DFT results

[r2SCAN+rVV10] a regular As-As bond near the interface of Al2O3 on As-terminated In0.5Ga0.5As(001), 1.2 Å into the In0.5Ga0.5As from interface 2, the lower As-terminated (001) face of In0.5Ga0.5As against Al2O3, total charge 0, reaction: among the atoms of As-As + HF, a step that breaks As-H, As-As and Al-F and forms As-As, As-H, Al-O, Al-F, O-Al and Al-F (remark: one path at one site in one model; not checked against measurements): EIS − E(site⁰) − E(HF, gas) = -1.09 eV, FS energy referenced to the separated reactants, neutral site and gas-phase HF = -2.05 eV
[RPBE] regular Si-O bond near the interface of HfO2 on Si(001), 0.4 Å into the Si from interface 1, the upper (001) face of Si against HfO2, total charge 0, reaction: among the atoms of Si-O + HF, a step that breaks Si-O, Hf-O, O-Hf, O-H, Hf-F, Hf-O, O-Hf, Hf-O and Hf-F and forms Si-F, O-H, O-Hf, O-Hf, Hf-O, Hf-O and O-Hf (remark: one path at one site in one model; may include a change elsewhere in the stack; not checked against measurements): EIS − E(site⁰) − E(HF, gas) = 0.09 eV, FS energy referenced to the separated reactants, neutral site and gas-phase HF = 2.04 eV
[HSE06] O vacancy near the o-Hf0.5Zr0.5O2(100)/a-SiO2 interface, 5.0 Å into the amorphous SiO2 from interface 1, total charge 0, reaction: Si-Si + HF → Si-F + H-Si (remark: one path at one site in one model; may include a change elsewhere in the stack; not checked against measurements): EIS − E(site⁰) − E(HF, gas) = -0.27 eV, apparent activation energy relative to the separated neutral site and gas-phase HF = 1.17 eV, FS energy referenced to the separated reactants, neutral site and gas-phase HF = -1.81 eV